DFT results

1. Ba2Ag3Se2S2 (I4/mmm), (100) surface, 7.1 Å film: PBEsol vacuum work function 4.57 eV
2. RbAgSiF6 (P312), neutral H interstitial, 27-atom cell: PBEsol calculated largest eigenvalue gap in the neighborhood of the Fermi level 2.920 eV, calculated energy gap between occupied and unoccupied states 0.304 eV